Formula	Space group	Functional	Result
Fe$_{3}$CoMnNi	#99	PET-OMat-S (machine-learned potential)	V/N 11.4 Å^3/atom
RbLiHgTe$_{2}$	#119	LDA	lowest optical phonon frequency at Γ (imaginary shown as negative) 47.08 cm⁻¹